First-principles data

- ZrTiNi2Ge2 (R3m, no. 160): r²SCAN harmonic average of the effective mass of holes over crystal directions 0.666 m₀
- CsLiHgTe2 (I-4m2, no. 119), point defect Sb_Hg, 1/5 substitution: TASK M_tot per cell 0.973 μ_B, largest local magnetic moment (spin contribution) 0.199 μ_B
- NaBa3Nb2O9 (P-3m1), N substituting for O (next to 2 Nb), 1 in 18: SevenNet-l3i5 (machine-learned potential) substitutional energy 4.7 eV
- Sc3Ru3BP2 (P-62m), (10-10) surface, 22.6 Å film: HSE density of electronic states g(E) within roughly 0.2 eV on either side of the Fermi level 0.237 states/eV per atom
- Au3Zn5Cu3 (Cm, no. 8): r²SCAN heat of formation -0.2 eV atom⁻¹
- Mo2Co3Si4 (Imm2, no. 44), (010) surface, 11.6 Å thick film: GGA-PBEsol E_surf 2.5 J/m^2
- Ni2In3 (P-3m1, no. 164), point defect Y_In (6-fold site), 11.1% Y doping: WC density of electronic states g(E) within roughly 0.4 eV on either side of the Fermi level 0.374 states/eV per atom
- AuAlS2 (C2/c, no. 15), (001) surface, 14.6 Å thick film: r²SCAN+SOC valence band maximum below the vacuum level 5.6 eV